DFT results

AuNiCr₂ (P4/mmm); WC; magnetic moment: 0.00 μB/atom
CdMgSe₂ (P4̄m2); r2SCAN; shear modulus (Hill average): 16.33 GPa; Young's modulus (Hill average): 44.21 GPa; elastic constant C11: 77.95 GPa; elastic constant C12: 30.13 GPa; elastic constant C13: 44.11 GPa